Computed values

| compound | symmetry | functional | B_0 [GPa] |
|---|---|---|---|
| BaAgTeF | P4/nmm | r²SCAN | 46 |
| Zn2V4O9 | P-1 | r2SCAN+U | 203 |